## bare, unpassivated (101) surface of the anatase polymorph of TiO2, Cl atom (bonded to Al, and to Ti of the surface) of intact adsorbed AlMe2Cl, coverage 0.86 per nm²
r2SCAN+rVV10 results
Cl-Al bond distance: 2.28 angstrom
Cl–Ti bond length to the surface: 2.57 angstrom
z coordinate relative to the highest non-hydrogen atom of the slab without adsorbate: 1.6 angstrom

## (101) face of alpha-cristobalite (SiO2) bearing 4.9 chlorine atoms per square nanometer, surface Cl atom (bonded to Al of the adsorbate; 0.6 Å above the adsorbate-free surface's top heavy atom) beside reacted AlMe2Cl (split into CH3AlCl2 (with Cl from the slab, on Cl) and CH3 (on Si)), coverage 0.61 per nm²
r2SCAN+rVV10 results
remark: other products may be lower
Cl–Al bond length to the adsorbate: 2.12 angstrom

## a-Si3N4 with 4.3 F/nm² and 4.3 NH/nm², Cl atom (bonded to Al; accepting an H bond from N) of intact adsorbed AlMe2Cl, coverage 0.86 per nm²
r2SCAN+rVV10 results
remark: one small patch, and a learned potential made the glass; the surface is metastable, as it has a lower form
Cl-Al bond distance: 2.18 angstrom
length of the hydrogen bond accepted from nitrogen, measured between H and the acceptor: 2.20 angstrom
z coordinate relative to the highest non-hydrogen atom of the slab without adsorbate: 0.8 angstrom

## (2×2)-O_fcc/Ir(111) at θ_O = 0.25, Cl atom (bonded to Al) of intact adsorbed AlMeCl2, coverage 0.98 per nm²
r2SCAN+rVV10 results
remark: at best metastable, as a reacted form is lower
Cl-Al bond distance: 2.13 angstrom
z coordinate relative to the highest non-hydrogen atom of the slab without adsorbate: 2.3 angstrom

## AlN(10-10), with one NH2 on each top Al and one H on each top N, Cl atom (bonded to Al; accepting 3 H bonds from N; one of 2 alike) of intact adsorbed AlCl3, coverage 1.08 per nm²
r2SCAN+rVV10 results
Cl-Al bond distance: 2.32 angstrom
shortest H-bond length H···A (accepted from N): 2.36 angstrom
z coordinate relative to the highest non-hydrogen atom of the slab without adsorbate: 1.2 angstrom